crystal  space group  case  functional  remark  result
the reaction Nb(cyclo[CCHCHCHCH])(CO)4* → Nb(CO)4* + cyclo[CCHCHCHCH]* on Si-terminated NbSi2(10-12)  -  -  r2SCAN+rVV10//rev-vdW-DF2  this method puts whole depositions too far uphill; the surface itself rearranges  reaction energy with each species adsorbed separately -0.92 eV
the reaction H2O* + O* → 2 OH* on Al-terminated RuAl(100)  -  -  harmonic transition-state theory on RPBE//rev-vdW-DF2  no saddle, as the path falls straight to the products  base-10 logarithm of the per-site forward rate constant in s⁻¹ at 200 °C and unit coverages 12.9; base-10 logarithm of the per-site forward rate constant in s⁻¹ at 300 °C and unit coverages 12.9; base-10 logarithm of the per-site forward rate constant in s⁻¹ at 400 °C and unit coverages 13.0; log10 of the reverse rate constant in s⁻¹ at 300 °C, per site at unit coverages 4.9
dissociative ionization of gaseous Al(NH2)2 to Al(NH2)⁺ + NH2 + 2e⁻ by electron impact  -  -  B2GP-PLYP-D3(BJ)//ωB97X-D3(BJ)  not checked against measurements  0 K thermochemical limit for the reaction 11.00 eV
hydrogenated amorphous silicon carbonitride (a-SiCN:H, 21 at.% H, Si46N32C26H28 cell)  -  reaction Si-N + HF → Si-F + H-N of one molecule with one Si-N bond, at one 1.73 Å bond picked as typical, with the attacked Si bonded to 2 N and 2 C, and the leaving N to 3 Si at angles of 121° and 122° to the bond  r2SCAN on r2SCAN+rVV10 geometries  barely checked against measurements; the glass is a bond-switching model; this glass's gap and easiest reactions may be those of defects; probably about 0.2 eV too low, to judge by coupled cluster on molecules; the highest of 2 saddles; the attacked bond doesn't fully break  energy of the activated complex relative to the free gas and the bare glass 1.25 eV; activation energy Ea from the lowest-energy pre-reaction state at the bond 1.48 eV
amorphous InGaZnO4 with a low mass density of 4.75 g cm⁻³  -  96 O atoms, defect-free, quenched sample 5  r²SCAN  not checked against measurements; a learned potential made the glass  initial-state O 1s core-electron binding energy (CEBE) relative to the mean of all O atoms, averaged across the 3 with bonds to 1 In and 2 Zn -0.50 eV; initial-state O 1s core-electron binding energy (CEBE) relative to the mean of all O atoms, averaged across the 3 with bonds to 1 In and 3 Zn 0.25 eV
Ta on the Si site at the Σ11 (113)[1-10] symmetric tilt grain boundary in fluorite CoSi2  -  one solute atom per 0.94 nm²  r²SCAN  not checked against measurements  impurity segregation energy at the most favourable site with respect to a substitutional lattice site in bulk CoSi2 (negative = exothermic) -0.59 eV
isolated neutral Zn–Sb atom pair  -  lowest electronic state found, relative to the separate atoms  scalar-relativistic ωB97M-V  not checked against measurements  potential energy of interaction with the atoms 0.7 Å apart 718.1 eV; potential energy of interaction with the atoms 0.8 Å apart 442.7 eV; potential energy of interaction with the atoms 0.9 Å apart 274.6 eV; potential energy of interaction with the atoms 1 Å apart 169.1 eV; potential energy of interaction with the atoms 1.1 Å apart 105.5 eV; potential energy of interaction with the atoms 1.2 Å apart 67.16 eV
pristine m-WO3(001)  -  ordered monolayer of the phosphonic acid C2H7O3P (R-PO(OH)2 → RPO3H* + H*, R = ethyl, H* on a surface anion), 3.69 molecules per nm², 2 per cell  optB88-vdW on rev-vdW-DF2 geometries  this kind of calculation missed its lab check; such changes were mostly too negative; protons moved, so the layer isn't quite the equation's product  work function shift relative to the uncoated surface, from the vacuum potential step in the absence of band bending -1.82 eV
3R-molybdenum disulfide  -  nickel substituting for molybdenum  HSE  -  nearest-neighbour distance dNN of Ni (neighbour: S), charge 0 2.19 Å; displacement of Ni from the lattice site in charge state 0 0.57 Å; nearest-neighbour distance dNN of Ni (neighbour: S), charge -1 2.38 Å; displacement of Ni from the lattice site in charge state -1 0.01 Å; nearest-neighbour distance dNN of Ni (neighbour: S), charge -2 2.18 Å; displacement of Ni from the lattice site in charge state -2 0.64 Å
α-alumina  -  defect pair of carbon substituting for oxygen and an oxygen vacancy defect, in its lowest form at each charge  DD-r2SCAN  its two charges lie on unlike sites or axes; not checked against measurements  (0/+) defect level above the top of the valence band 5.27 eV; pressure derivative of the (+1/0) level position above the valence-band maximum 2 meV/GPa; pressure coefficient of the energy separation from the (+1/0) level up to the CBM 48 meV/GPa
Rh(111) with subsurface interstitial H  -  the most weakly bound atom of an adsorbed layer of 14.2 H atoms/nm² (8 per cell), with the others left on the surface, most stable site 2.15 to 4.3 Å deep  rev-vdW-DF2  this method missed its lab check on pure metals  energy relative to the H adatom 0.75 eV
reaction Ru(EtCp)(dmpd)* + H* → Ru(dmpd)* + EtCpH* on Ru(0001) precovered with 10.1 H per nm²  -  1.59 nm² cell, EtCpH: 1-ethylcyclopentadiene, dmpd: 2,4-dimethylpentadienyl  r2SCAN+rVV10//rev-vdW-DF2  the same calculation in rev-vdW-DF2 missed its lab check on clean surfaces' barriers; the search may have missed a lower arrangement of the layer; the clean surface's value is doubtful; only an estimate, as no saddle converged; the clean surface's cell may differ in width; it binds differently on the clean surface  change in apparent activation energy relative to the clean surface, both measured from the gas phase 1.13 eV
a Si dangling bond (backed by two Si and one O) near the interface of HfO2/SiO2 on Si(001)  -  0.5 Å into the Si from interface 4, the lower (001) face of Si against SiO2, total charge 0, reaction: Si-H + H2O → Si-OH + H2  r²SCAN  one path at one site in one model; the products have a lower arrangement; not checked against measurements  reaction energy (negative = exothermic) 1.00 eV
Ca-substituted perovskite SrTiO3 (4 Ca on Sr sites per 8 formula units)  -  one quasi-random cell, (001) film at +1% biaxial strain, space group Pm, pseudocubic axes a ≤ b, single domain at 0 K and fixed strain  GGA-PBEsol  the same calculation in r2SCAN+rVV10 missed its lab check; the perovskite cell's tilts and polarity may come from its cation order; for one orientation of the dopants; the cell is polar, so this may be a frozen ferroelectric's response; omits the quantum motion that keeps real SrTiO3 non-polar  isotropic average of the static dielectric tensor 81.4; static dielectric constant εs normal to the film plane 95.1; static εr (E ∥ a) 39.5; static permittivity in the b direction 110; total (ionic + electronic) dielectric constant in the c direction 95.1
TaC  Fm-3m  Al on Ta's site, rich limits set by the pure elements or spontaneous vacancies, ignoring other compounds  optB86b-vdW on r2SCAN geometries  not checked against measurements  defect formation energy of dissolved Al, Ta-rich chemical potentials, bulk Al reference 0.82 eV; defect formation energy of dissolved Al, C-rich chemical potentials, bulk Al reference 0.22 eV
an O vacancy in amorphous In-Ga oxide (In:Ga = 1:1)  -  -  r²SCAN  a learned potential made the glass; not checked against measurements; the RPA puts such levels lower in energy; some of its traps are shallow in r2SCAN, and may ionise in a larger cell  standard deviation of the (+2/0) charge transition level over sites 0.42 eV; site-to-site variation (standard deviation) of the +2/0 level, after any energetically favorable hop at each charge 0.39 eV; SD over sites of the +2/0 charge transition level, without a site change between charge states 0.35 eV
reaction W(Cp)* + O* → W(cyclo[CCHCHCHCH])* + OH* on W(110)  -  -  rev-vdW-DF2  -  transition-state C–H bond length for the bond being broken 1.62 Å; r(H···O) of the newly forming bond in the transition structure 1.16 Å; ν_imag of the transition state (magnitude, slab frozen) 1054 cm⁻¹; net Bader charge of the adsorbate at the transition state -1.11 e; ΔZPE‡ (forward) -0.19 eV
ZrO2 (Pca2₁) doped with Ge at 3.12% of the cation sublattice  -  stress-free, one quasi-random Zr31GeO64 cell, uniform polarization reversal with the polar and spacer layers swapping roles  r2SCAN+rVV10  -  mean anion displacement relative to the cations 0.529 Å; average dynamical charge per anion along the switching path -1.96 e
a 3-atom Sb cluster on monolayer h-BN  -  lowest form found, unreacted with the surface  GGA-PBEsol  the same calculation in r2SCAN+rVV10 missed its lab check  energy gain per atom on clustering of isolated adatoms (positive if clustering is favorable) 2.04 eV; energy to remove one atom from the cluster as an isolated adatom 2.63 eV; binding energy per atom relative to free atoms (positive = bound) 2.09 eV
gas-phase DEA reaction MoHCl3 + e⁻ → MoCl3 + H⁻  -  -  CCSD(T)//ωB97X-D3(BJ)  not checked against measurements  0 K thermochemical limit for the reaction 1.68 eV
reaction of SiH(CH3)3 with HI to form SiI(CH3)3 and H2 in the gas phase  -  -  transition-state theory with Eckart tunneling on ωB97M-V//ωB97X-D3(BJ)  this method missed its lab check on rates  log10 k at 100 °C (high-pressure limit, k in cm³ molecule⁻¹ s⁻¹) -30.3; log10 k at 200 °C (high-pressure limit, k in cm³ molecule⁻¹ s⁻¹) -26.6; log10 k at 300 °C (high-pressure limit, k in cm³ molecule⁻¹ s⁻¹) -24.2; log10 k at 400 °C (high-pressure limit, k in cm³ molecule⁻¹ s⁻¹) -22.4
gas-phase reaction Mo(PF3)5 → Mo(PF3)4 + PF3  -  -  ωB97M(2)//PBE0-D3(BJ)  this method missed its lab check  BDE at 298 K 167.8 kJ/mol
a shorted capacitor of polar (Pca21) Hf0.5Zr0.5O2 (001) between W(110) electrodes  -  10 cation planes thick, ordered alloy, bcc W strained to fit the film, abrupt single-domain model, polarization counted from cubic fluorite, at the interface that the polarization points toward  r2SCAN+rVV10  not checked against measurements  areal number density of film O to electrode W contacts 8.8 per nm²; min. contact length (film O to electrode W) 2.02 Å; ⟨d⟩ of O(film)–W(electrode) contacts 2.09 Å; areal number density of film Zr to electrode W contacts 15.1 per nm²; min. contact length (film Zr to electrode W) 2.82 Å; ⟨d⟩ of Zr(film)–W(electrode) contacts 3.26 Å
gas-phase dissociation AsMe2 → AsMe + CH3  -  -  ωB97M-V//ωB97X-D3(BJ)  not checked against measurements  0 K bond dissociation energy 2.56 eV
4H-SiC(000-1) with single-bilayer steps and hydrogen passivation everywhere but the reaction site  -  reaction H(g) + CH3* → CH4(g) (abstraction by a radical) at a surface Si atom at a step's edge, a neighbouring Si bears H, 2.62 nm² cell  ωB97M-V//r2SCAN+rVV10  not checked against measurements  E(separated products) − E(separated reactants) -0.89 eV
magnesium-doped wurtzite ZnO (33.3% of cation sites)  -  (0001) film at -1% biaxial strain, one quasi-random Zn32Mg16O48 cell, lowest unconstrained path found for polarization reversal in 48 formula units  LDA  not checked against measurements  ferroelectric switching barrier 63.8 meV per formula unit
Si(111):H (1 H per top Si)  -  etch step (*Si)3Si(NH2) + HF(g) → (*Si)2SiF(NH2) + *SiH (HF breaking the Si-Si back bond), 1.15 nm² cell  transition-state theory on HSE06-D3(BJ)//r2SCAN+rVV10  r2SCAN+rVV10 missed its lab check on barriers  common logarithm of the rate in s⁻¹ per empty site for crossing the barrier from the gas at 1 Torr and 25 °C -24.5; common logarithm of the rate in s⁻¹ per empty site for crossing the barrier from the gas at 1 Torr and 250 °C -13.0; common logarithm of the rate in s⁻¹ per empty site for crossing the barrier from the gas at 1 Torr and 600 °C -6.7; decadic logarithm of the barrier-crossing rate constant in s⁻¹ from the adsorbed state at 25 °C -22.5; decadic logarithm of the barrier-crossing rate constant in s⁻¹ from the adsorbed state at 250 °C -7.6; decadic logarithm of the barrier-crossing rate constant in s⁻¹ from the adsorbed state at 600 °C 0.4
rutile tin dioxide  P4_2/mnm  nitrogen substituting for oxygen, charge 0, spin 1/2, about C2v symmetry, nucleus: O with 3 Sn at 2.05 to 2.08 Å, 3.21 Å from the atom with the most spin, mean of 2 alike  r2SCAN on HSE06 geometries  -  electric quadrupole interaction constant eQV_zz/h of O-17 6.20 MHz; Voronoi spin population of the atom -0.003 electrons
initially unpassivated platinum (111) surface with hydrogen adsorbed to an areal density of 15.0 atoms/nm²  -  removal of one surface atom as PtH(g), 0.80 nm² cell  r2SCAN+rVV10  not checked against measurements; a rebuilt layer, which a real surface needn't reach; an upper bound  E_rem, lowest value among the sites found, any ligands sourced from the surface 6.29 eV
gaseous HfCl4(NHMe2)⁻  -  doublet, anion of: tetrachloro(dimethylamine)hafnium  ωB97X-D3(BJ)  -  net Hirshfeld charge on the Hf atom 0.33 e; minimum Hirshfeld atomic charge q(Cl) -0.36 e; maximum Cl partial atomic charge (Hirshfeld) -0.32 e; Hirshfeld charge on the dimethylamine ligand 0.04 e; net Hirshfeld spin population at the Hf site 0.79; lowest Hirshfeld spin population on a single Cl atom 0.02
gas-phase reaction cyclo[C(CHCH2)CHCHCHCHCH] → cyclo[C(CCH2)CHCHCHCHCH] + H  -  -  PBE0-D3(BJ)  -  ΔH_rxn at 298 K 410.5 kJ/mol; ΔS_reaction (T = 298 K, P = 1 bar) 118 J/(mol K)
t-Hf0.5Zr0.5O2 (101) slab in vacuum (P42/nmc, 5 cation layers)  -  indexed on a 3.6 × 3.6 × 5.2 Å cell, Hf and Zr in alternate planes, 1×2 cell, bare  one-shot HSE06 on r2SCAN+rVV10 orbitals and geometries  not checked against measurements; the k-mesh can miss a band edge  bulk-based electron affinity of the surface with the higher vacuum level 2.27 eV; EA (bulk band edge, lower-vacuum-level surface) 2.24 eV